DFT results

* Fe2Ir (C2/m): r2SCAN meta-GGA ⟨q<sub>Bader</sub>⟩(Fe) 0.43 e, ⟨q<sub>Bader</sub>⟩(Ir) -0.87 e
* ScMg<sub>5</sub>In<sub>6</sub> (No. 71): r2SCAN meta-GGA ⟨q<sub>Bader</sub>⟩(Sc) 1.33 e, ⟨q<sub>Bader</sub>⟩(Mg) 1.43 e, ⟨q<sub>Bader</sub>⟩(In) -1.42 e
* Ba<sub>3</sub>Zn<sub>2</sub> (No. 127): r2SCAN meta-GGA ⟨q<sub>Bader</sub>⟩(Ba) 0.86 e, ⟨q<sub>Bader</sub>⟩(Zn) -1.21 e
* La<sub>5</sub>In<sub>4</sub>Al (No. 123): r2SCAN meta-GGA ⟨q<sub>Bader</sub>⟩(La) 1.17 e, ⟨q<sub>Bader</sub>⟩(In) -1.17 e, ⟨q<sub>Bader</sub>⟩(Al) -1.17 e
* LaY2Rh9 (R-3m): r2SCAN meta-GGA ⟨q<sub>Bader</sub>⟩(La) 1.56 e, ⟨q<sub>Bader</sub>⟩(Y) 1.71 e, ⟨q<sub>Bader</sub>⟩(Rh) -0.55 e
* Co<sub>2</sub>Al<sub>3</sub> (No. 139): r2SCAN meta-GGA ⟨q<sub>Bader</sub>⟩(Co) -2.43 e, ⟨q<sub>Bader</sub>⟩(Al) 1.62 e
* Ti<sub>6</sub>CuGa<sub>2</sub> (No. 189): r2SCAN meta-GGA ⟨q<sub>Bader</sub>⟩(Ti) 0.91 e, ⟨q<sub>Bader</sub>⟩(Cu) -2.02 e, ⟨q<sub>Bader</sub>⟩(Ga) -1.72 e
* CaMgGa (No. 62): r2SCAN meta-GGA ⟨q<sub>Bader</sub>⟩(Ca) 1.33 e, ⟨q<sub>Bader</sub>⟩(Mg) 1.28 e, ⟨q<sub>Bader</sub>⟩(Ga) -2.61 e
* Ca<sub>3</sub>RhGe<sub>3</sub> (No. 63): r2SCAN meta-GGA ⟨q<sub>Bader</sub>⟩(Ca) 1.35 e, ⟨q<sub>Bader</sub>⟩(Rh) -0.96 e, ⟨q<sub>Bader</sub>⟩(Ge) -1.03 e
* Sr<sub>2</sub>Ag<sub>3</sub>Zn<sub>5</sub> (No. 72): r2SCAN meta-GGA ⟨q<sub>Bader</sub>⟩(Sr) 1.40 e, ⟨q<sub>Bader</sub>⟩(Ag) -0.67 e, ⟨q<sub>Bader</sub>⟩(Zn) -0.16 e
* TaNiPt (No. 40): r2SCAN meta-GGA ⟨q<sub>Bader</sub>⟩(Ta) 1.58 e, ⟨q<sub>Bader</sub>⟩(Ni) -0.37 e, ⟨q<sub>Bader</sub>⟩(Pt) -1.21 e
* K(H<sub>2</sub>)(SH) (No. 26): r2SCAN+rVV10 ⟨q<sub>Bader</sub>⟩(K) 0.84 e, ⟨q<sub>Bader</sub>⟩(H) -0.03 e, ⟨q<sub>Bader</sub>⟩(S) -0.76 e